Simulation summary

According to ωB97M-V with measured sublimation enthalpies, the reaction Mo(acac)3(g) + 9/2 HCHO(g) → Mo(s) + 9/2 C2H2(g) + 21/2 CO(g) + 21/2 H2(g) (acac: acetylacetonate) (remark: this method missed its lab check) has a change in enthalpy on reaction, ΔH, at 298 K of 16.99 eV.

At the CCSD(T) with measured sublimation enthalpies level, the reaction Ru(dmpd)2(g) + 3/2 CH3OH(g) → Ru(s) + 7 C2H4(g) + 3/2 CO(g) (dmpd: 2,4-dimethylpentadienyl) shows a change in enthalpy on reaction, ΔH, at 298 K of 3.71 eV.